Task: estimate the PBEsol result for the band of the bend of OH bonded to Si (mixed with the motion of the slab's own bonds; the higher in wavenumber of 2 such; one mode per cell) at the reacting site before the step O-H* + SiH2I2 → O-SiH2I* + HI on a-SiO2 terminated by OH at an areal density of 4.1 nm⁻² (1.5 nm² cell) (remark: not checked against measurements; one small patch, and a learned potential made the glass; less sure, as it couples to atoms that were held).
Answer: infrared intensity (per cell, field normal to the surface) 76 km/mol